| crystal | space group | system | method | remark | result |
|---|---|---|---|---|---|
| ethylenediamine-assisted hydrolysis of the Si–N bond in the silicon nitride cluster model SiF3-NHSiH3 in aqueous solution | - | 3 further explicit waters, etchant at 1 mol/L, associative path | ωB97M-V/C-PCM//B3LYP-D4 | this method missed its lab check | Gibbs energy of the reactant complex relative to the separated reactants (25 °C) 24.1 kJ/mol; Gibbs energy of the first intermediate relative to the separated reactants (adduct, 25 °C) -2.7 kJ/mol; Gibbs energy of the second transition state relative to the separated reactants (2 H transfers, 25 °C) 1.3 kJ/mol; Gibbs energy of the second intermediate relative to the separated reactants (adduct, 25 °C) -50.1 kJ/mol; Gibbs energy of the third transition state relative to the separated reactants (H transfer, 25 °C) -7.1 kJ/mol; Gibbs energy of the third intermediate relative to the separated reactants (adduct, 25 °C) -19.4 kJ/mol |
| cubic NiSc | Pm-3m | r2SCAN structure | HSE06 + Boltzmann transport with a constant mean free path | the same calculation in r2SCAN missed its lab check | apparent carrier density from the size of the mean Hall coefficient at 295 K 15.5 ×10²² cm⁻³; Hall mobility at 295 K per nm of mean free path 0.558 cm²/(V s) |
| aluminium antimonide (AlSb) | - | oxygen-on-antimony substitution | r²SCAN+rVV10 | - | distance from the O atom to its nearest neighbour, Al (charge 0) 1.92 Å; displacement of the O atom from the lattice site (charge 0) 0.68 Å; distance from the O atom to its nearest neighbour, Al (charge -1) 1.88 Å; displacement of the O atom from the lattice site (charge -1) 0.87 Å |
| amorphous SiO2 surface model (OH coverage = 4.1 nm⁻²) | - | band of the symmetric C-H stretch of CH2 bonded to C and N (2 modes per cell) at the reacting site after the step O-H* + Hf(NEtMe)4 → O-Hf(NEtMe)3* + HNEtMe, 1.5 nm² cell | rev-vdW-DF2 | one small patch, and a learned potential made the glass; the product may have lower forms | mean length of the stretching bonds 1.111 Å |
| TiCl4 adsorbate on a hydroxylated monoclinic HfO2(001) surface with a bridging OH coverage of 7.6 per nm² | - | coverage 0.95 per nm², intact | RPBE-D3//r²SCAN+rVV10 | not checked against measurements | adsorption energy (negative if bound) -1.48 eV |
| amorphous InGaO_x (In/Ga = 1/2) | - | In atom (neighbours O at 2.08, 2.14, 2.17, 2.17 and 2.23 Å; nearest metal Ga at 3.14 Å; 4.77 Å from the defect) at an O vacancy holding one H (charge 0; as H on metal; the missing O was bonded to 2 Ga; nearest metals Ga at 1.6 Å, Ga at 1.9 Å, Ga at 2.6 Å, In at 3.2 Å and Ga at 3.5 Å) | LAK on r²SCAN geometries | a learned potential made the glass; it may ionize in a larger cell; this form is never the stable one in HSE06 | net s spin on the atom (in its PAW sphere) 0.003 electrons; net p spin on the atom (in its PAW sphere) 0.001 electrons; net d spin on the atom (in its PAW sphere) 0.000 electrons |
| clean cubic TaN(100) in a distorted geometry | - | Cl atom (bonded to Ta of the surface; one of 4 alike) of reacted SiCl4 (split into Si (on N) and 4 × Cl (on Ta)), coverage 0.65 per nm² | PBEsol ΔSCF on r²SCAN+rVV10 geometries | not checked against measurements; the thin slab distorts; the surface is metastable, as it has a lower form; the slab is probably too thin, so it may be 0.4 eV off; other products may be lower | core-level Cl 2p3/2 binding-energy shift (relative to Cl bonded to Si in gaseous SiCl4, after adding the adsorbate-free surface's work function) -4.35 eV |
| the reaction CHNH* → HCN* + H* on Si-terminated C54-TiSi2(111) | - | - | rev-vdW-DF2 | this method missed its lab check | activation barrier from the adsorbed reactant 1.20 eV |
| single Al_Si defect 4.1 Å beneath the Si-terminated NbSi2(10-12) surface | - | - | BEEF-vdW on rescaled rev-vdW-DF2 geometries | the same calculation in rev-vdW-DF2 missed its lab check on pure metals | substitution energy (Al taken from solid Al, Si returned to solid Si) 0.35 eV |
| gas-phase BCl(NH2)2 fragmentation yielding BCl(NH2) and NH2 | - | - | ωB97M-V//ωB97X-D3(BJ) | not checked against measurements | bond dissociation energy at 0 K 5.59 eV |
| the gas-phase dissociative ionization e⁻ + MgH(OEt) → Mg(OEt) + H⁺ + 2 e⁻ | - | - | ωB97M-V//ωB97X-D3(BJ) | not checked against measurements | thermochemical threshold energy at 0 K 16.54 eV |
| (111)-oriented germanium in which every top surface atom carries one H atom | - | etch step (*Ge)3GeH + HF(g) + H2O(g) → (*Ge)2GeHF + *GeH + H2O(g) (HF breaking the Ge-Ge back bond, with H2O as the proton's relay), 1.25 nm² cell | rev-vdW-DF2//r²SCAN+rVV10 | r2SCAN+rVV10 missed its lab check on barriers | activation barrier (from the adsorbed state) 2.12 eV; transition-state energy (relative to the separated reactants) 1.47 eV; reverse barrier (from the adsorbed products) 1.16 eV |